WMoS2Se2 (space group P-6m2), Sb substituting for W, 1 in 4; PET-OMat-S (machine-learned potential) (remark: doubtful: it includes the strain energy of another functional's geometry); substitution energy 4.69 eV
Li4WO4 (space group I4/m), (1 0 1) surface, 5.8 Å thick film; GGA-PBEsol; ionization energy 3.64 eV
Pb4TeSSe2 (space group P4mm), (1 1 0) surface, 9.2 Å thick film; HSE06; calculated smallest direct gap 1.049 eV
WAsBr (space group P63mc), sheet, 1 layer; PBE0@PBE; calculated band gap 2.09 eV
fluorite-type CoSi2 (space group Fm-3m), (110) surface, 5.7 Å film; GGA-PBE; density of states within about 0.2 eV of the Fermi level 0.494 states/eV per atom
MoSiC2 (space group P63mc), substitutional arsenic impurity at the carbon site (As_C) (next to 3 Mo and 1 Si), 1 out of 16; r2SCAN+rVV10 (remark: doubtful: it includes the strain energy of another functional's geometry); substitution energy -0.43 eV
SnGeO4, (001) thin film, thickness ≈ 8 Å, indexed as {101} in the underlying tetragonal cell; HSE06; calculated band gap 2.53 eV
NaH3SeO5 (space group Cc); LDA (remark: doubtful); hole mass (harmonic mean over directions) 6.202 m_e
W3MoSe7Te (space group P3m1); rev-vdW-DF2; lattice constant a 3.331 Å; lattice constant c 26.41 Å
Ge5SiN8 (space group I-4); SevenNet-0 (machine-learned potential); bulk modulus 187 GPa
chalcopyrite ZnSiAs2; GGA-PBEsol; lattice constant a 5.595 Å; lattice constant c 10.93 Å; vs measured: a = 5.606 Å
Fe3Co (space group Pmma), (1 0 0) surface, 7.9 Å thick film; LDA (remark: doubtful: it includes the strain energy of another functional's geometry); surface energy 3.27 J/m2
Ga2TeSe (space group R3m), 2D sheet, 1-layer slab; LDA; formation energy -0.39 eV/atom
CoZn (space group P63/mmc), (10-10) surface, 6.8 Å thick film; GGA-PBE; calculated band gap 0.00 eV
Ga3NPAs (space group P3m1), (11-20) surface, 3.7 Å thick film; GGA-PBE; mean distance to the nearest neighbour 2.122 Å; distance between the film's outermost nuclei 2.773 Å; shortest distance between two atoms 1.878 Å
ZrWN2 (space group P-6m2); r²SCAN; density of states within about 0.2 eV of the Fermi level 0.381 states/eV per atom; mean Fermi velocity 5.986 10⁵ m/s